First-principles data

- Fe₂IrRh₆ [C2/m], (001) surface, film 12.9 angstroms in thickness: r2SCAN meta-GGA density of states within about 0.2 eV of the Fermi level 1.179 states/eV per atom, spin polarisation near the Fermi level 13.55 %, largest spin moment on one atom 3.418 μB
- Ba₃Sc₂O₇ [I4/mmm], neutral missing barium atom (12-fold site), supercell of 24 atoms: SCAN+rVV10 density of states within about 0.4 eV of the Fermi level 1.143 states/eV per atom
- BaNi₃ [P6₃/mmc], (101̄0) surface, film 10.6 angstroms in thickness: DFT (PBEsol) work function 3.22 eV
- LaPtPdIn [P6̄m2], (112̄0) surface, film 6.9 angstroms in thickness: r2SCAN+SOC theoretical band gap 0.00 eV
- TaNb3C4 [Pm-3m], neutral C vacancy (next to 6 Nb), 32-atom cell: DFT (PBEsol) density of states within about 0.4 eV of the Fermi level 0.362 states/eV per atom
- Mn5Si3-type Y₅Si₃: r2SCAN meta-GGA density of states within about 0.4 eV of the Fermi level 0.560 states/eV per atom
- Pd₂Au [C2/c], (001) surface, film 4.6 angstroms in thickness: PET-MAD-S 1.6 (machine-learned potential) surface energy 1.25 J/m²
- CaMgSi₂P₄ [I4̄], (100) surface, film 9.5 angstroms in thickness: DFT (PBEsol) electron affinity 4.60 eV
- FeF₃ (ferric fluoride) [I4₁/amd], manganese dopant on an iron site, on 1 of 8 sublattice sites: HSE06 hybrid DFT substitution energy 0.00 eV
- CuV2O6 [P-1], (110) surface, 9.6 Å film: WC (remark: doubtful: it includes the strain energy of another functional's geometry) surface energy 0.75 J/m²
- Y₂ScTe₂ [P4/mbm]: DFT (PBEsol) bulk modulus 73 GPa
- La4As2TeS [Imma], neutral Te vacancy, 32-atom cell: AM05 density of states within about 0.4 eV of the Fermi level 0.528 states/eV per atom
- Nb₃W₂Mo [P4mm], neutral missing tungsten atom (14-fold site), supercell of 24 atoms: vdW-DF3-opt1 density of states within about 0.4 eV of the Fermi level 0.820 states/eV per atom
- anosovite-type tritantalum pentanitride, zirconium dopant on a tantalum site (site 2 of 2), on 1 of 18 sublattice sites: HSE06 hybrid DFT theoretical gap between filled and empty levels 0.000 eV
- Pd3CuIn2 [P4/mmm]: r2SCAN meta-GGA energy of formation -0.44 eV per atom
- Mg₃La₃PdIn₂, (101̄0) thin film, roughly 13 angstroms thick, using the ordered phase's crystallographic axes: DFT (PBEsol) work function 3.08 eV
- MoCrC [P3m1], (112̄0) surface, film 4.4 angstroms in thickness: HSE06 hybrid DFT theoretical band gap 0.00 eV
- Y₄AsP₂Se [P2/m], sulfur dopant on a selenium site, on 1 of 4 sublattice sites: r2SCAN meta-GGA density of states within about 0.4 eV of the Fermi level 0.222 states/eV per atom
- La3PAs2 [Immm], (010) surface, 12.1 Å film: HSE06 hybrid DFT (remark: doubtful: this k-mesh is coarse for a metal) electron affinity 3.75 eV
- ScTaFe4 [F-43m], neutral Fe-on-Sc antisite, 24-atom cell, from the pure elements: HSE06 hybrid DFT (remark: doubtful: it includes the strain energy of another functional's geometry) defect formation energy 0.07 eV
- Ba₂Lu₂O₅ [P4/mmm], nitrogen dopant on an oxygen site (6-fold site), on 1 of 20 sublattice sites: DFT (PBEsol) net spin moment of the cell 0.921 μB, largest spin moment on one atom 0.303 μB
- Sr₂Ga₃ [Cmcm]: SOGGA density of states within about 0.2 eV of the Fermi level 0.549 states/eV per atom
- SnSi₅C₃Ge₃ [Pmm2], neutral missing carbon atom (site 3 of 3), pure-element reservoirs, 48-atom supercell: r2SCAN+SOC (remark: doubtful: it includes the strain energy of another functional's geometry) defect formation energy 1.06 eV
- MnCo2Al [Fm-3m], (110) surface, 6.0 Å film: r2SCAN meta-GGA (remark: doubtful) surface energy 2.36 J/m²